DFT results

At the r2SCAN level, Li2Mg3NpS6 (lithium magnesium neptunium sulfide) (C2/m) shows a number of 6d electrons per neptunium atom in filled states of 2.4, a number of 5f electrons per neptunium atom in filled states of 4.0, an occupied Np 5f band center relative to the valence band maximum of -0.63 eV, a number of 3p electrons per sulfur atom in filled states of 5.1 and an occupied S 3p band center relative to the valence band maximum of -2.13 eV.
According to r2SCAN, V2GaC (vanadium gallium carbide) (P63/mmc) has an imaginary dielectric function ε2 (interband only) at 0.5 eV of 40, an imaginary dielectric function ε2 (interband only) at 0.75 eV of 26, an imaginary dielectric function ε2 (interband only) at 1 eV of 28, an imaginary dielectric function ε2 (interband only) at 1.25 eV of 18, an imaginary dielectric function ε2 (interband only) at 1.5 eV of 16 and an imaginary dielectric function ε2 (interband only) at 2 eV of 18.
According to r2SCAN, intermetallic TaMnPt2 (I4/mmm) (remark: metallic, and in good metals electrons carry most of the heat) has a bulk modulus divided by modulus of rigidity of 2.05, a longitudinal sound velocity of 4.67 km s⁻¹, a speed of sound (transverse waves) of 2.54 km s⁻¹, an average speed of sound of 2.83 km s⁻¹, a Debye temperature (ΘD) of 340 K and a minimum phonon thermal conductivity of 0.88 W/m·K.
According to r2SCAN, Y2SnSi (yttrium tin silicide) (P21/m) has a g(EF) of 0.46 per eV per atom.
According to HSE06, Ba(N3)Cl (P21/m) has a computed minimum vertical gap between the valence and conduction bands of 5.55 eV and a bandgap calculated with spin–orbit coupling (SOC) of 5.35 eV.
According to r2SCAN, BaSr2IrO5 (barium strontium iridium oxide) (Immm) has a hole mass along the a-axis of 0.24 m_e, a b-axis hole effective mass of 15 m_e and a c-axis hole effective mass of 26 m_e.
At the r2SCAN level, intermetallic Nb5Mo (P4/mmm) shows a C11 of 292 GPa, a C12 of 137 GPa, a C13 of 141 GPa, a C33 of 274 GPa, a C44 of 23.3 GPa and a C66 of 22.8 GPa.
According to r²SCAN shifted to the HSE06 gap, Na2ZnGeS4 (I-4) has an energy at which direct absorption first reaches 1 per micrometre of 3.74 eV, a computed offset of the absorption onset above the band gap of 0.09 eV, an energy at which direct absorption first reaches 10 per micrometre of 4.26 eV, a direct absorption coefficient at 589 nm of 0.00 per μm and a photovoltaic efficiency limit of a 0.5 μm film from direct optical transitions of 0.5 %.
According to r2SCAN, La2EuRhPt2Pb3 (Amm2) has a magnetic moment of 0.00 μB per atom.
At the r2SCAN level, CaPtSb (calcium platinum antimonide) (Pnma) shows a compression modulus of 91 GPa.
At the r²SCAN+rVV10 level, LaY2ScTe4 (lanthanum yttrium scandium telluride) (P2/m) shows a 450 nm reflectance of 14 %, a 550 nm reflectance of 18 %, a 633 nm reflectance of 35 % and a 650 nm reflectance of 38 %.
At the r²SCAN shifted to the HSE06 gap level, CaMgS2 (calcium magnesium sulfide) (Cmcm) shows a refractive index at 589 nm for light polarized along a of 2.16, a refractive index for 589 nm light polarised parallel to the b-axis of 2.18 and a refractive index along the c axis at 589 nm of 2.22.
At the r²SCAN+rVV10 level, C8H9N3O (P-1) shows a C24 of -3.3 GPa, a C25 of 0.5 GPa, a C26 of 5.3 GPa, a C34 of -1.0 GPa, a C35 of 1.4 GPa and a C36 of 1.7 GPa.
At the r2SCAN level, ZnSeO3 (P21/c) shows a formation energy relative to the convex hull of 17 meV per atom, a crystal binding energy relative to isolated atoms of 3.68 eV per atom and a mass density of 4.48 g cm⁻³. When ZnSeO3 (β) is measured, the density is 4.71 g/cm³.
According to r2SCAN, intermetallic Pt2AgSn (Fm-3m) has a g(EF) of 0.37 per eV per atom.
According to r2SCAN, Y3CSb (Cmcm) has a largest local spin moment inside an integration sphere of 0.08 Bohr magnetons.